Calculations on Co at the coincidence interface of Rh(111) with two sheets of graphene (most stable site, one solute atom per 0.81 nm², matched at 13:16 surface cells, rotated by 13.9°, graphene strained by -1.6% and -1.6%) with r2SCAN+rVV10 (remark: an idealized interface, with no sites tried inside the graphene) yield a shortest Co-Rh distance from the solute of 2.59 Å, a Bader charge of the Co solute of 0.53 e, a Hirshfeld magnetic moment of the Co solute of 2.20 μB and a Voronoi volume of the Co solute of 13.0 Å³.